Compound	Space group	System	Method	Remark	Result
Pca2₁ ZrO2 with 6.25% Y on cation sites, compensated by vacancies on 1.56% of O sites	-	(001) film with ε_xx = ε_yy = -3% in the film plane, one quasirandom Zr30Y2O63 supercell, monodomain, index 1 for the long axis, index 3 for the polarization direction relative to fluorite	PBEsol	not checked against measurements	piezoelectric constant e31 -0.01 C/m²; piezoelectric constant e32 -2.09 C/m²; piezoelectric constant e15 0.11 C/m²; piezoelectric constant e24 0.96 C/m²
gas-phase EI fragmentation pathway W(CO)3(N2) + e⁻ → [W(CO)3]⁺ + N2 + 2e⁻	-	-	r2SCAN-D4//ωB97X-D3(BJ)	not checked against measurements	thermochemical threshold energy at 0 K 9.45 eV
CH3CH(ads) → CH3(ads) + CH(ads) on C49-TiSi2(021) (Si termination, a < c < b)	-	-	RPBE//rev-vdW-DF2	-	activation barrier from the adsorbed reactant 1.79 eV
hexacoordinate site on the (100) face of ScF3	-	reaction Sc(CH3)* + 2 F* → Sc vacancy + ScF2(CH3)(g) at a top Sc atom (originally bonded to 6 F), surface area of 1.62 nm² per cell	rev-vdW-DF2//r2SCAN+rVV10	not checked against measurements; includes a rearrangement of the surface; the vacancy's form may be peculiar to r2SCAN+rVV10	desorption energy of the etch product 4.32 eV
diamond-cubic Ge	-	Ge vacancy, overall spin moment 2 μB when the defect charge is -2, 1 μB when it is -3	HISS	the spin is unsure; such values missed their lab check	emission width at 0 K (electron capture at charge -2) 0.09 eV; emission width at 0 K (hole capture at charge -3) 0.06 eV
IrAl	Pm-3m, no. 221	Cl bound to the Al vacancy, Cl coordination: 8 Ir + 6 Al	r²SCAN	the real crystal is probably full of vacancies, unlike this ideal one	Bader charge of Cl -0.50 e; Bader volume of Cl 13.9 Å³
second intermediate in the aqueous cleavage of the Si-O bond of Si(OH)2F-OSi(OH)3 (a cluster model of SiO2) by acid hydrolysis with H3O⁺	-	3 further explicit waters, etchant at 1 mol/L, associative path; at this point: adduct	ωB97M-V/SMD//B3LYP-D4	-	Si-O Wiberg bond order (bond to the leaving group) 0.55; intrinsic atomic orbital charge on the central Si 1.94 e; intrinsic atomic orbital charge on the leaving O -1.04 e
diamond cubic Si	-	Bi-C pair (Bi_Si–C_i), charge +1, Cs symmetry, local vibrational mode: the 3rd highest of 3, mostly of atoms other than the defect's C	r²SCAN	-	harmonic wavenumber 534 cm-1; harmonic wavenumber (64-site cell, one k-point) 543 cm-1
Si–C bond cleavage in the SiC or SiCO cluster model Si(OH)3-CH2SiH3 by HF in aqueous solution	-	3 more waters included explicitly, 1 mol dm⁻³ etchant, proceeds dissociatively	LC-ωPBE-D3(BJ)/SMD//B3LYP-D4	this method missed its lab check; no saddle was found, so a constrained structure stands in for it	Gibbs energy of the third transition state relative to the separated reactants (Si-F forms and 3 H transfers, 25 °C) 151.7 kJ/mol
the gas-phase reaction ZrCl3(NEt2) → ZrHCl3 + EtN=CHMe	-	-	PBE0-D3(BJ)	not checked against measurements	reaction enthalpy at 298 K 225.4 kJ/mol; reaction entropy at 298 K and 1 bar 177 J/(mol K)
gas-phase reaction B(NEt2)3 → B(NHEt)(NEt2)2 + C2H4	-	-	ωB97M-V//PBE0-D3(BJ)	not checked against measurements	reaction enthalpy at 298 K 73.1 kJ/mol; Gibbs energy of reaction at 298 K and 1 bar 18 kJ/mol; Gibbs energy of reaction at 500 K and 1 bar -21 kJ/mol; Gibbs energy of reaction at 700 K and 1 bar -61 kJ/mol
Ru at the Σ17 (530)[001] symmetric tilt grain boundary in bcc Mo	-	1.15 solute atoms per nm²	r²SCAN	this method missed its lab check	segregation energy from its most stable site in bulk Mo (negative if bound) (most stable site) -1.11 eV